First-principles data

- ordered Ge$_{0.125}$Si$_{0.875}$O$_2$ (No. 152), (01$\bar{1}$1) facet, terminated by 3 O, with O beneath, from the bulk band edges: HSE06 valence band maximum below the vacuum level 9.2 eV
- Ba2Ag (I4/mmm): r2SCAN+rVV10 formation energy from the elements -0.2 eV/atom
- breyite (CaSiO$_3$) (No. 2), Cl replacing O ($\mathrm{Cl_{O}}$), Wyckoff 2i, x = 0.41, y = 0.38, z = 0.41, growth conditions giving the defect its lowest formation energy: r2SCAN with HSE06 band edges defect formation energy at mid-gap 1.82 eV
- Si, Ge migration by the interstitial mechanism, diamond-cubic, charge 0: r2SCAN E$_{mig}$ for diffusion in three dimensions 0.45 eV
- Sc$_{11}$Nb$_3$O$_{24}$ (No. 1), N replacing O ($\mathrm{N_{O}}$), on the 1a site, fractional coordinates 0.44, 0.84, 0.76: r2SCAN with HSE06 band edges no. of unpaired electrons for defect charge +3 0.00, no. of unpaired electrons for defect charge +2 1, no. of unpaired electrons for defect charge +1 0.00, no. of unpaired electrons for defect charge -1 0.00
- ordered Hf$_{0.875}$Zr$_{0.125}$O$_2$ (No. 119), (1 0 1) facet, terminated by 2 O, with 2 O and 4 Hf beneath and, on the other side, terminated by 2 O, with 2 O and Hf$_3$Zr beneath: r2SCAN mean E$_{surf}$ 1.34 J m-2, occupied surface-state energy relative to the VBM 0.54 eV, directionally averaged mean tensile surface stress f 5.0 N/m
- δ-GeS$_2$: r2SCAN+rVV10 with HSE06 band edges p-type pinning energy E$_{pin}$(p) − E$_{VBM}$ 0.00 eV, n-type doping limit below the CBM 0.05 eV
- tetragonal PbTiO3 (P4mm), interstitial Ru: r2SCAN with HSE06 band edges (remark: further charges may be stable) zero-phonon line energy E$_{ZPL}$ for capture of a hole by the defect with charge 0 1.56 eV, Franck–Condon shift for hole capture at charge 0 0.43 eV, avg. phonon energy (h⁺ capture at q = 0) 49 meV, Huang–Rhys factor S (lower bound, hole capture, q = 0) 8.7, crossing-point barrier for nonradiative multiphonon hole capture by the center in charge state 0 0.74 eV, vertical emission energy for radiative hole capture by the 0 state 1.13 eV